Calculated properties

Interstitial Cl in CdZnSi2P4 [I-4] was studied in the study of a defect (r²SCAN, against HSE06's band edges), where its defect's formation energy in mid-gap, under the growth that favours it equals 3.43 eV and its interstitial's formation energy in mid-gap, from its element equals 1.71 eV.

Iron at the gallium position in Cu1 Ga1 S1 Se1 [I212121] was studied in the study of a defect (r²SCAN, against HSE06's band edges), where its defect's formation energy in mid-gap, under the growth that favours it equals 0.17 eV.

The chlorine interstitial in Cu2 Ge1 Te4 Zn1 [I-4] was studied in the study of a defect (r²SCAN, against HSE06's band edges), where its defect's formation energy in mid-gap, under the growth that favours it equals 2.73 eV and its interstitial's formation energy in mid-gap, from its element equals 1.22 eV.

Phosphorus at the tellurium position in Mg1 Te2 Zn1 [P-4m2] was studied in the study of a defect (r²SCAN+rVV10, against HSE06's band edges, with one trapped carrier's self-interaction removed), where its defect's formation energy in mid-gap, under the growth that favours it equals 0.56 eV.

Within the study of a defect (r²SCAN+rVV10, against HSE06's band edges), the hydrogen interstitial in Bi2 O6 S1 [C2/c] is found to have a defect's formation energy in mid-gap, under the growth that favours it of 0.76 eV.

The nitrogen interstitial in Hg1 Mg1 S4 Zn2 [I-42m] was studied in the study of a defect (r²SCAN, against HSE06's band edges), where its defect's formation energy in mid-gap, under the growth that favours it equals 3.92 eV and its interstitial's formation energy in mid-gap, from its element equals 2.89 eV.

Within the study of a defect (r²SCAN, against HSE06's band edges), the lithium interstitial in monoclinic Ga2O3 is found to have a defect's formation energy in mid-gap, under the growth that favours it of 0.61 eV and an interstitial's formation energy in mid-gap, from its element of -1.73 eV.

Within the study of a defect (r²SCAN, against HSE06's band edges), the iron interstitial in K2NiF4-type Ca2SiO4 is found to have a defect's formation energy in mid-gap, under the growth that favours it of 6.16 eV and an interstitial's formation energy in mid-gap, from its element of 6.16 eV.

Within the study of a defect (r²SCAN, against HSE06's band edges), the phosphorus interstitial in Ag1 Cu1 Ge1 Hg1 Te4 [I-4] is found to have a defect's formation energy in mid-gap, under the growth that favours it of 1.90 eV and an interstitial's formation energy in mid-gap, from its element of 1.71 eV.

Interstitial Sn in Ca2Ge7O16 [P-4b2] was studied in the study of a defect (r²SCAN, against HSE06's band edges), where its defect's formation energy in mid-gap, under the growth that favours it equals -0.17 eV and its interstitial's formation energy in mid-gap, from its element equals -0.32 eV.

The cobalt interstitial in Ag1 Cu1 Ga2 O4 [P-6m2] was studied in the study of a defect (r²SCAN, against HSE06's band edges), where its defect's formation energy in mid-gap, under the growth that favours it equals 3.91 eV and its interstitial's formation energy in mid-gap, from its element equals 2.46 eV.

Within the study of a defect (r²SCAN+rVV10, against HSE06's band edges), nitrogen at the oxygen position in brownmillerite Sr2ScGaO5 is found to have a defect's formation energy in mid-gap, under the growth that favours it of 1.40 eV.

Within the study of a defect (r²SCAN, against HSE06's band edges), Na on Mg's site in Bi2MgO5 [Pbca] is found to have a defect's formation energy in mid-gap, under the growth that favours it of 1.08 eV.

Within the study of a defect (r²SCAN, against HSE06's band edges), the zinc interstitial in Al2 O4 Sn1 [Ama2] is found to have a defect's formation energy in mid-gap, under the growth that favours it of 2.53 eV and an interstitial's formation energy in mid-gap, from its element of 1.60 eV.

The nickel interstitial in Ge64 Pt1 [R-3m] was studied in the study of a defect (r²SCAN, against HSE06's band edges), where its defect's formation energy in mid-gap, under the growth that favours it equals 1.49 eV and its interstitial's formation energy in mid-gap, from its element equals 0.97 eV.

Interstitial Zn in Ca3Al3SbSi2O14 [P321] was studied in the study of a defect (r²SCAN, against HSE06's band edges), where its defect's formation energy in mid-gap, under the growth that favours it equals 2.79 eV and its interstitial's formation energy in mid-gap, from its element equals 1.54 eV.

The fluorine interstitial in Cd3 Hg1 S4 [P-43m] was studied in the study of a defect (r²SCAN+rVV10, against HSE06's band edges), where its defect's formation energy in mid-gap, under the growth that favours it equals 1.04 eV and its interstitial's formation energy in mid-gap, from its element equals -1.97 eV.

Within the study of a defect (r²SCAN, against HSE06's band edges), palladium at the iron position in frohbergite (FeTe2) is found to have a defect's formation energy in mid-gap, under the growth that favours it of 0.78 eV.

Within the study of a defect (r²SCAN, against HSE06's band edges), As on S's site in monoclinic Cu2SiS3 [Cc] is found to have a defect's formation energy in mid-gap, under the growth that favours it of 0.94 eV.

Strontium at the gallium position in Al7 Ga1 N8 [Cm] was studied in the study of a defect (r²SCAN, against HSE06's band edges, with one trapped carrier's self-interaction removed), where its defect's formation energy in mid-gap, under the growth that favours it equals 4.28 eV.

Within the study of a defect (r²SCAN, against HSE06's band edges), the nickel interstitial in monoclinic Y2MoO6 is found to have a defect's formation energy in mid-gap, under the growth that favours it of 0.62 eV and an interstitial's formation energy in mid-gap, from its element of 0.62 eV.

As on Se's site in Zn8Se7S [F-43m] was studied in the study of a defect (r²SCAN, against HSE06's band edges), where its defect's formation energy in mid-gap, under the growth that favours it equals 0.55 eV.

Interstitial Na in Cu2Nb8O21 [C2/m] was studied in the study of a defect (r²SCAN, against HSE06's band edges, with one trapped carrier's self-interaction removed), where its defect's formation energy in mid-gap, under the growth that favours it equals 1.84 eV and its interstitial's formation energy in mid-gap, from its element equals -1.22 eV.

Within the study of a defect (r²SCAN, against HSE06's band edges), the copper interstitial in orthorhombic CaZrO3 is found to have a defect's formation energy in mid-gap, under the growth that favours it of 2.65 eV and an interstitial's formation energy in mid-gap, from its element of 2.65 eV.